Relaxed structures from a DFT study of the aqueous equilibrium [Sn(SO4)(H2O)3] ⇌ [Sn(SO4)(OH)(H2O)2]⁻ + H⁺; ligand, in any protonation state: sulfate

They can include metastable forms and fragments. Learned potentials proposed many of the starting structures.

A dissolved species (5 H, 7 O, 1 S and 1 Sn atoms, charge -1, singlet), relaxed in B3LYP-D4 in a continuum of water:
14
pbc="F F F"
Sn 0.499 1.604 0.784
O -0.868 0.754 -0.751
S -1.012 -0.74 -1.072
O 0.357 -1.258 -1.318
O -1.611 -1.384 0.12
O -1.868 -0.866 -2.252
O 1.378 -0.185 1.364
O -1.519 0.604 2.045
O 1.896 1.102 -1.346
H 1.302 -0.862 0.669
H 2.831 0.96 -1.126
H -1.251 0.268 2.916
H -1.666 -0.2 1.489
H 1.532 0.204 -1.522

A dissolved species (3 H, 6 O, 1 S and 1 Sn atoms, charge -1, singlet), relaxed in B3LYP-D4 in a continuum of water:
11
pbc="F F F"
Sn -1.982 -0.563 0.445
O -0.565 -0.409 -1.246
S 0.962 -0.219 -1.169
O 1.517 -1.352 -0.407
O 1.197 1.061 -0.446
O 1.471 -0.161 -2.538
O -0.856 1.385 1.174
O -0.617 -1.664 1.529
H 0.243 -1.698 1.064
H -0.021 1.421 0.617
H -1.349 2.2 0.979

A dissolved species (1 H, 5 O, 1 S and 1 Sn atoms, charge -1, singlet), relaxed in B3LYP-D4 in a continuum of water:
8
pbc="F F F"
Sn 1.131 0.183 1.383
O 0.964 -0.476 -0.809
S -0.126 0.502 -1.254
O -0.359 1.292 0.035
O -1.334 -0.219 -1.636
O 0.375 1.38 -2.306
O -0.374 -1.158 1.842
H -0.277 -1.504 2.744

A dissolved species (3 H, 6 O, 1 S and 1 Sn atoms, charge -1, singlet), relaxed in B3LYP-D4 in a continuum of water:
11
pbc="F F F"
Sn 1.871 0.783 -0.669
O -0.216 0.597 -1.366
S -1.447 0.154 -0.55
O -1.557 1.047 0.617
O -1.188 -1.245 -0.115
O -2.612 0.233 -1.43
O 1.436 -1.429 0.065
O 1.249 1.526 1.153
H 0.278 1.443 1.236
H 1.748 -1.596 0.97
H 0.437 -1.512 0.09

A dissolved species with 12 outer waters (27 H, 18 O, 1 S and 1 Sn atoms, charge -1, singlet), relaxed in B3LYP-D4 in a continuum of water:
47
pbc="F F F"
Sn -1.853 -1.749 0.448
O -0.816 -1.016 -1.426
S 0.5 -0.245 -1.548
O 1.539 -1.011 -0.829
O 0.285 1.069 -0.897
O 0.807 -0.098 -2.971
O -0.966 0.282 1.376
O -0.003 -2.598 0.994
H 0.699 -2.198 0.44
H -0.446 0.73 0.665
H -1.645 0.958 1.655
O 1.396 3.281 0.238
H 1.068 2.451 -0.175
H 1.947 2.973 1.003
O 2.901 3.979 -1.95
H 2.416 3.769 -1.113
H 3.813 3.693 -1.788
O -2.13 -4.13 -0.95
H -2.963 -4.545 -0.681
H -1.407 -4.677 -0.547
O 0.041 -5.169 0.29
H -0.128 -5.728 1.063
H 0.097 -4.235 0.643
O -0.986 4.285 1.178
H -0.784 4.962 1.841
H -0.104 3.95 0.872
O 2.755 -0.328 1.621
H 2.328 -0.488 0.753
H 2.186 -0.808 2.268
O 1.698 2.424 -3.963
H 2.123 2.925 -3.232
H 1.405 1.58 -3.566
O 1.045 -1.752 3.317
H 0.426 -1.122 3.714
H 0.573 -2.098 2.509
O -2.632 2.279 2.038
H -2.749 2.369 2.996
H -2.048 3.038 1.775
O 2.898 2.292 2.286
H 2.441 2.39 3.135
H 2.835 1.322 2.071
O -2.105 -2.632 -3.278
H -2.108 -3.337 -2.595
H -1.561 -1.943 -2.843
O -4.586 -1.603 -2.496
H -3.719 -1.958 -2.805
H -4.483 -1.529 -1.535

A dissolved species with 12 outer waters (29 H, 19 O, 1 S and 1 Sn atoms, charge -1, singlet), relaxed in B3LYP-D4 in a continuum of water:
50
pbc="F F F"
Sn 0.27 0.828 0.2
O -1.14 -0.752 -0.578
S -1.293 -2.219 -0.174
O 0.043 -2.848 -0.243
O -1.812 -2.259 1.212
O -2.237 -2.829 -1.117
O 1.532 -0.687 0.941
O -1.375 0.28 2.203
O 1.231 0.373 -2.025
H 1.307 -1.548 0.536
H 2.186 0.658 -1.992
H -0.93 0.353 3.087
H -1.568 -0.673 2.057
H 1.214 -0.58 -2.32
O 0.264 2.784 -3.062
H -0.607 2.924 -2.617
H 0.504 1.856 -2.851
O -3.751 1.495 1.595
H -3.673 2.45 1.738
H -2.889 1.118 1.899
O -1.471 -2.482 -3.789
H -1.831 -1.634 -4.09
H -1.829 -2.598 -2.88
O -3.358 0.879 -1.083
H -3.587 1.099 -0.149
H -2.628 0.229 -0.993
O 1.559 -1.504 3.525
H 0.923 -2.255 3.481
H 1.585 -1.169 2.589
O 4.093 0.049 0.643
H 4.318 0.553 1.438
H 3.153 -0.257 0.785
O 3.695 1.417 -1.714
H 3.903 1.021 -0.833
H 3.29 2.296 -1.527
O -0.392 -3.476 3.252
H -0.891 -3.107 2.487
H -0.051 -4.328 2.94
O -0.046 0.391 4.568
H 0.454 1.214 4.679
H 0.622 -0.284 4.264
O -2.14 3.222 -1.784
H -2.578 2.364 -1.54
H -1.937 3.643 -0.935
O 1.126 -2.219 -2.753
H 0.869 -2.559 -1.869
H 0.292 -2.295 -3.271
O 2.235 3.785 -1.412
H 1.491 3.491 -1.998
H 1.854 3.79 -0.521

A dissolved species with 12 outer waters (31 H, 20 O, 1 S and 1 Sn atoms, charge -1, singlet), relaxed in B3LYP-D4 in a continuum of water:
53
pbc="F F F"
Sn -0.46 1.256 0.763
O -1.729 0.6 -1.028
S -2.362 -0.74 -1.346
O -1.326 -1.792 -1.184
O -3.48 -0.971 -0.413
O -2.832 -0.686 -2.747
O 0.1 -0.767 1.012
O -2.754 0.467 1.818
O 1.179 1.29 -1.097
H -0.344 -1.322 0.337
H 2.08 1.569 -0.779
H -2.701 -0.053 2.661
H -3.133 -0.131 1.133
H 1.262 0.394 -1.532
O 0.901 1.16 3.395
H 0.609 0.251 3.655
H 0.622 1.75 4.111
O -0.144 2.982 -2.799
H 0.499 3.498 -3.308
H 0.397 2.413 -2.198
O -1.711 -2.543 -4.575
H -0.9 -2.049 -4.809
H -2.143 -1.961 -3.916
O 1.175 -1.13 -2.254
H 1.023 -1.003 -3.218
H 0.306 -1.434 -1.907
O -3.743 3.045 1.637
H -3.096 3.448 1.039
H -3.432 2.116 1.736
O 0.467 -0.742 -4.904
H 1.041 -0.526 -5.654
H -0.168 0.019 -4.808
O 2.61 -1.581 1.157
H 1.664 -1.273 1.017
H 2.929 -1.879 0.293
O 3.55 2.104 -0.107
H 3.527 1.712 0.807
H 3.553 3.064 0.024
O -2.547 -0.977 4.127
H -2.614 -0.412 4.911
H -1.591 -1.225 4.066
O 2.342 -3.046 3.472
H 3.052 -2.778 4.075
H 2.55 -2.595 2.618
O 3.421 0.815 2.27
H 3.248 -0.071 1.874
H 2.575 1.029 2.726
O -1.417 1.119 -4.399
H -0.997 1.802 -3.823
H -1.946 0.557 -3.792
O 0.061 -1.43 3.573
H 0.018 -1.289 2.583
H 0.81 -2.054 3.703
